Simulation summary

crystal & case & method & remark & log10 of the backward rate constant in s⁻¹ (300 °C, per site at unit coverages) \\
\hline
reaction Ru(C6H6)(chd)* + O* → Ru(cyclo[CCHCHCHCHCH])(chd)* + OH* on Ru(0001) & chd: 1,3-cyclohexadiene & harmonic transition-state theory on RPBE//rev-vdW-DF2 & an adsorbate's ring lies on the surface, and has nearly left its metal & -8.9 \\
fragmentation of surface-bound Ir(cyclo[C(CH$_{2}$)CHCHCHCH])(chd) into Ir(chd) and cyclo[C(CH$_{2}$)CHCHCHCH] adsorbates on iridium (100) & chd: 1,3-cyclohexadiene & harmonic transition-state theory on rev-vdW-DF2 & this method missed its lab check on barriers; the barrier may be far too high, as the path may not begin at the reactant's lowest pose & -0.8 \\